DFT results

the gas-phase reaction InF3(SMe2) → InF3 + Me2S was studied in PBE0-D3(BJ), where its r(In-S), leaving ligand, reactant geometry equals 2.594 angstrom, its total Mayer-Wiberg bond order to the leaving ligand equals 0.50, its k_rel (relaxed force constant) of the bond undergoing dissociation equals 86 N/m, its q_Bader(LG), reactant (LG = leaving group) equals 0.23 e and its electronic dissociation energy to unrelaxed fragments equals 153 kJ/mol.